First-principles data

Q: What does PET-OMAD-S (machine-learned potential) give for SnAg3Pt4 (I4/mmm) ((110) biaxial strain, ε = +1.2%)?
A: The volume is 16.2 Å³/atom.

Task: estimate the rev-vdW-DF2 result for GeH4 (C2/c).
Answer: density 1.935 g/cm³, mean distance to the nearest neighbour 1.308 Å, lattice constant c 4.729 Å, β of the conventional cell 96.10 ° and shortest distance from Ge to another atom 1.678 Å

Q: What does MACE-MPA-0 (machine-learned potential) give for Al3Ta2 (C2/m)?
A: The formation energy is -0.24 eV/atom.
When Al3Ta2 (phase not stated) is measured, the formation enthalpy is -94.6 kJ/mol (298 K, Knudsen effusion mass spectrometry).

Task: estimate the PET-OMat-S (machine-learned potential) result for Nb4SiC2P (P-6m2).
Answer: shear modulus (Hill average) 113.4 GPa, Young's modulus (Hill average) 285.4 GPa, elastic constant C11 316.6 GPa, elastic constant C12 100.2 GPa, elastic constant C13 161.5 GPa and elastic constant C33 298.9 GPa

Task: estimate the SevenNet-l3i5 (machine-learned potential) result for Pt4Cr (I4/m) (remark: not the ground state).
Answer: bulk modulus 208 GPa

Q: What does hybrid DFT (HSE06) give for R-Nb2O5?
A: The lattice constant a is 12.84 Å, the lattice constant b is 3.810 Å, the lattice constant c is 3.965 Å, the density is 4.553 g/cm³, the mean distance to the nearest neighbour is 1.843 Å and the β of the conventional cell is 90.60 °.
Measurements on Nb2O5 (phase not stated) find a density of 4.5 g/cm³.

Task: estimate the DFT (r2SCAN) result for W6Mo (C2/m).
Answer: volume 15.9 Å³/atom

Q: What does AM05 give for SnTi3 (Cmcm)?
A: The density of states within about 0.2 eV of the Fermi level is 0.950 states/eV per atom.

Task: estimate the PET-MAD-S 1.6 (machine-learned potential) result for Cu3ZrS4 (P-43m) ((001) biaxial strain, ε = -1%).
Answer: volume 21.0 Å³/atom

Q: What does HSE06@PBE give for Hf3Si3N8 (C2) (+0.5% biaxial strain in the (001) plane)?
A: The calculated smallest direct gap is 3.112 eV.

Q: What does DFT (PBEsol) give for MoLaN3 (Ama2) (in the unit cell of YMoN3)?
A: The onset of strong absorption (10 per μm) is 2.037 eV, the reflectance at 589 nm is 33.90 %, the refractive index at 589 nm is 3.701, the extinction coefficient at 589 nm is 0.544, the refractive index at 193 nm is 2.133 and the extinction coefficient at 193 nm is 1.687.

Task: estimate the DFT (PBEsol) result for Y2Co5P2 (P4/mmm) (+1.5% biaxial strain in the (001) plane).
Answer: net magnetic moment 0.07 μB/atom